Computed values

monoclinic GaIn3P3Sb (Cm, No. 8) (uniaxial [010] strain of +1.5%) was studied in GGA-PBEsol, where its strain energy equals 1.409 meV atom⁻¹ and its uniaxial stress σ (positive in tension) equals 1.176 GPa. monoclinic URbO3Cl (P21/m, No. 11) (uniaxial [100] strain of +3%) was studied in PET-OMat-S (machine-learned potential), where its strain energy equals 2.293 meV atom⁻¹ and its uniaxial stress σ (positive in tension) equals 1.056 GPa. Within r²SCAN, cubic GaPd2Mn (Fm-3m, No. 225) is found to have a total magnetic moment per atom of 1.09 μB per atom. Within r2SCAN-L, Sr4TiRuO8 (Cmmm) is found to have a total magnetic moment per atom of 0.14 μB per atom. Within GGA-PBEsol, cubic Co2NbMg (Fm-3m, No. 225) is found to have a DOS within ~0.2 eV of EF of 0.633 states/eV per atom, an average electron speed at the Fermi level of 2.857 10⁵ m/s, a spin polarisation of the electronic states near the Fermi level of 58.28 %, a Voigt–Reuss–Hill shear modulus of 76.32 GPa, a Young's modulus E in the Hill approximation of 199.5 GPa and a C11 of 252.7 GPa. tetragonal Ni2PtCoSi4 (I4mm, No. 107) (I4mm atomic arrangement with 20% mixed pairs) was studied in SG4, where its atomic volume equals 11.9 Å3/atom. Within MS2, trigonal Ga3Mn2 (P-3m1, No. 164) ((0001) biaxial strain, ε = -2.4%) is found to have a total magnetic moment per atom of 0.69 μB per atom. Within WC, orthorhombic Ni2LaAsN (Cmcm, No. 63) is found to have a DOS within ~0.2 eV of EF of 0.715 states/eV per atom. hexagonal MoTaSi (P-62m, No. 189) was studied in PBEsol+DMFT, where its largest screened d-shell local moment in the paramagnetic phase equals 0.082 μB, its largest instantaneous d-shell magnetic moment equals 1.709 μB and its ratio of the quasiparticle effective mass to the band mass equals 1.073. Hg3Zn5S6Te2 (P3m1) (+1% uniaxial strain along [0001], other dimensions held) was studied in LDA, where its calculated band gap equals 0.00 eV. tetragonal SnMnNa2Se4 (I-4, No. 82) was studied in GGA-PBEsol, where its atomic volume equals 28.1 Å3/atom. Within HSE03, AgBC4P4 (P-43m) is found to have a calculated direct gap Eg,dir of 3.869 eV and a median energy of optical transitions of 5.525 eV.